Calculations on CH2C(O)CHC(C)O adsorbed on the Rh (100) facet with optB88-vdW//rev-vdW-DF2 (remark: the same calculation in rev-vdW-DF2 missed its lab check) yield a ΔE_f (vs. CH4(g), H2O(g), H2(g)) of 5.13 eV.
With harmonic transition-state theory on r2SCAN+rVV10//rev-vdW-DF2, we obtain for the reaction WO2Cl2* + Si* → WO2Cl* + SiCl* on Si-terminated tetragonal WSi2(112) precovered with 14.5 Si per nm² (1.24 nm² cell) (remark: the same calculation in rev-vdW-DF2 missed its lab check on clean surfaces' barriers; the surface itself rearranges; the search may have missed a lower arrangement of the layer; only an estimate, as no saddle converged; may be too fast, as any rise to the separated fragments isn't counted) a log10 of the forward reaction rate per site in s⁻¹ at unit coverages and 200 °C of 5.4, a log10 of the forward reaction rate per site in s⁻¹ at unit coverages and 300 °C of 6.6 and a log10 of the forward reaction rate per site in s⁻¹ at unit coverages and 400 °C of 7.4.
Calculations on gaseous MoMeCl (name: chloro(methyl)molybdenum) with G0W0@ωB97X-D3(BJ)//ωB97X-D3(BJ) (remark: not checked against measurements) yield a binding energy of occupied level 7, counted from the highest, with levels of like energy grouped of 11.7 eV, a binding energy of occupied level 8, counted from the highest, with levels of like energy grouped of 12.2 eV, a binding energy of occupied level 9, counted from the highest, with levels of like energy grouped of 12.4 eV, a binding energy of occupied level 10, counted from the highest, with levels of like energy grouped of 14.2 eV, a binding energy of occupied level 11, counted from the highest, with levels of like energy grouped of 21.9 eV and a binding energy of occupied level 12, counted from the highest, with levels of like energy grouped of 23.7 eV.
With PBEsol on HSE06 geometries, we obtain for Zr on Al's site next to Zr on Al's site in α-Al2O3 [R-3c] (charge -1, spin 1/2, about Ci symmetry, nucleus: Al with 6 O at 1.85 to 2.00 Å, 3.55 Å from the atom with the most spin, mean of 2 alike) a ²⁷Al nuclear quadrupole coupling constant (NQCC) of -4.23 MHz and a Voronoi spin population of the atom of 0.002 electrons.